Calculated properties

Task: estimate the r2SCAN+rVV10 result for Cs2TaOI5 (space group No. 107).
Answer: net magnetic moment 0.0 μB/atom

Q: What does HSE give for Cs2Zn3S4 (space group No. 72)?
A: The net magnetic moment is 0.0 μB/atom.

Q: What does r2SCAN+U give for Ag2MnTeO6 (space group No. 146)?
A: The net magnetic moment is 0.3 μB/atom.

Q: What does r²SCAN give for Sr4LaRh12 (space group No. 119)?
A: The net magnetic moment is 0.1 μB/atom.

Task: estimate the HSEsol result for NaAl4As3Te2 (space group Amm2).
Answer: net magnetic moment 0.0 μB/atom

Q: What does r2SCAN+rVV10 give for RbBiTi2O6 (space group No. 160)?
A: The net magnetic moment is 0.0 μB/atom.

Task: estimate the r²SCAN result for BaB2O4 (space group No. 58).
Answer: net magnetic moment 0.0 μB/atom

Task: estimate the r2SCAN+U result for layered perovskite Rb2MnF4.
Answer: net magnetic moment 0.0 μB/atom